diamond cubic elemental silicon [Fd-3m], Ag on a lattice site (Ag_Si), charge 0, spin 1/2, about Cs symmetry, nucleus: Si with 4 Si at 2.35 to 2.36 Å, 6.71 Å from the atom with the most spin, mean of 2 alike / DD-PBE0 on HSE06 geometries (remark: not the lowest state that a search found; not HSE06's ground state; may be spin-contaminated; sensitive to the k-mesh; rough, as it's sensitive to the k-mesh; the isotropic part lacks core polarization) / isotropic ²⁹Si hyperfine coupling a: -18.3 MHz / axial ²⁹Si hyperfine coupling b (A∥ = a + 2b): -3.82 MHz